compound & symmetry & theory & result \\
\hline
FeLuO$_{3}$ & P6$_{3}$cm, No. 185 & r2SCAN+U & electron DOS mass m$_{de}$ 17 m0; CB effective density of states at room temperature 1.8e+21 cm⁻³; energy separation to the next conduction band of the same spin 0.00 eV; hole eff. mass 3.4 m0; m$_{h}$* (DOS) 7.4 m0; valence-band effective DOS at room temperature 5.1e+20 cm⁻³ \\
NaCrF6 & P-1 & r2SCAN+U & electron DOS mass m$_{de}$ 8.3 m0; CB effective density of states at room temperature 6e+20 cm⁻³; energy separation to the next conduction band of the same spin 0.00 eV; absolute energy difference between the majority- and minority-spin conduction band edges 0.86 eV; hole eff. mass 14 m0; m$_{h}$* (DOS) 9.1 m0 \\
La2Ta2O7F2 & C2/m & r²SCAN & electron DOS mass m$_{de}$ 3.6 m0; CB effective density of states at room temperature 1.7e+20 cm⁻³; energy separation between the two lowest conduction bands 0.32 eV; hole eff. mass 2.5 m0; m$_{h}$* (DOS) 5.9 m0; valence-band effective DOS at room temperature 3.6e+20 cm⁻³ \\
W$_{4}$TbNa$_{5}$O$_{16}$ & I4$_{1}$/a, No. 88 & r²SCAN & electron DOS mass m$_{de}$ 4.3 m0; CB effective density of states at room temperature 2.2e+20 cm⁻³; energy separation between the two lowest conduction bands 0.02 eV; hole eff. mass 13 m0; m$_{h}$* (DOS) 13 m0; valence-band effective DOS at room temperature 1.2e+21 cm⁻³ \\
AuYSrS$_{3}$ & Cmcm, No. 63 & r²SCAN & electron DOS mass m$_{de}$ 0.77 m0; CB effective density of states at room temperature 1.7e+19 cm⁻³; energy separation between the two lowest conduction bands 0.12 eV; hole eff. mass 1.0 m0; m$_{h}$* (DOS) 1.2 m0; valence-band effective DOS at room temperature 3.3e+19 cm⁻³ \\
Pb2CdSnCl8 & P2/m & r2SCAN+rVV10 & electron DOS mass m$_{de}$ 1.4 m0; CB effective density of states at room temperature 4e+19 cm⁻³; energy separation between the two lowest conduction bands 0.53 eV; hole eff. mass 1.7 m0; m$_{h}$* (DOS) 2.2 m0; valence-band effective DOS at room temperature 8.3e+19 cm⁻³ \\
CrV16O41 & Pmm2 & r2SCAN+U+rVV10 & electron DOS mass m$_{de}$ 3.8 m0; CB effective density of states at room temperature 1.9e+20 cm⁻³; energy separation to the next conduction band of the same spin 0.02 eV; absolute energy difference between the majority- and minority-spin conduction band edges 0.05 eV; hole eff. mass 13 m0; m$_{h}$* (DOS) 4.0 m0 \\
VBiTlBr$_{6}$ & P$\bar{3}$1c, No. 163 & r2SCAN+U+rVV10 & electron DOS mass m$_{de}$ 3.9 m0; CB effective density of states at room temperature 2e+20 cm⁻³; energy separation to the next conduction band of the same spin 0.00 eV; hole eff. mass 9.0 m0; m$_{h}$* (DOS) 5.0 m0; valence-band effective DOS at room temperature 2.8e+20 cm⁻³ \\
BaSi$_{2}$O$_{2}$N$_{2}$ & Pbcn, No. 60 & r²SCAN & electron DOS mass m$_{de}$ 1.4 m0; CB effective density of states at room temperature 4.1e+19 cm⁻³; energy separation between the two lowest conduction bands 0.00 eV; hole eff. mass 2.5 m0; m$_{h}$* (DOS) 2.2 m0; valence-band effective DOS at room temperature 8.4e+19 cm⁻³ \\
Zn$_{3}$Rb$_{2}$O$_{4}$ & C2/c, No. 15 & r²SCAN & electron DOS mass m$_{de}$ 0.30 m0; CB effective density of states at room temperature 4.2e+18 cm⁻³; energy separation between the two lowest conduction bands 2.87 eV; hole eff. mass 2.2 m0; m$_{h}$* (DOS) 2.5 m0; valence-band effective DOS at room temperature 9.9e+19 cm⁻³ \\
half-Heusler TiRhSb & F-43m & r²SCAN & electron DOS mass m$_{de}$ 1.5 m0; CB effective density of states at room temperature 4.8e+19 cm⁻³; energy separation between the two lowest conduction bands 0.15 eV; hole eff. mass 0.94 m0; m$_{h}$* (DOS) 3.1 m0; valence-band effective DOS at room temperature 1.3e+20 cm⁻³ \\
spinel manganese thiochromite & Fd$\bar{3}$m, No. 227 & r²SCAN & electron DOS mass m$_{de}$ 1.4 m0; CB effective density of states at room temperature 4.1e+19 cm⁻³; energy separation to the next conduction band of the same spin 0.04 eV; absolute energy difference between the majority- and minority-spin conduction band edges 0.18 eV; hole eff. mass 3.3 m0; m$_{h}$* (DOS) 11 m0 \\
InZnYTe$_{3}$ & Pnma, No. 62 & r2SCAN+rVV10 & electron DOS mass m$_{de}$ 1.3 m0; CB effective density of states at room temperature 3.8e+19 cm⁻³; energy separation between the two lowest conduction bands 0.00 eV; hole eff. mass 0.53 m0; m$_{h}$* (DOS) 0.84 m0; valence-band effective DOS at room temperature 1.9e+19 cm⁻³ \\
TiGe$_{2}$O$_{6}$ & C2/c, No. 15 & r²SCAN & electron DOS mass m$_{de}$ 4.0 m0; CB effective density of states at room temperature 2e+20 cm⁻³; energy separation between the two lowest conduction bands 0.03 eV; hole eff. mass 3.2 m0; m$_{h}$* (DOS) 4.3 m0; valence-band effective DOS at room temperature 2.3e+20 cm⁻³ \\
Al$_{4}$InSe$_{7}$ & Pmn2$_{1}$, No. 31 & r2SCAN+rVV10 & electron DOS mass m$_{de}$ 3.9 m0; CB effective density of states at room temperature 1.9e+20 cm⁻³; energy separation to the next conduction band of the same spin 0.00 eV; hole eff. mass 6.1 m0; m$_{h}$* (DOS) 7.0 m0; valence-band effective DOS at room temperature 4.6e+20 cm⁻³ \\
ZnKRb$_{2}$Br$_{5}$ & I4/mcm, No. 140 & r2SCAN+rVV10 & electron DOS mass m$_{de}$ 0.39 m0; CB effective density of states at room temperature 6e+18 cm⁻³; energy separation between the two lowest conduction bands 1.14 eV; hole eff. mass 4.0 m0; m$_{h}$* (DOS) 3.3 m0; valence-band effective DOS at room temperature 1.5e+20 cm⁻³ \\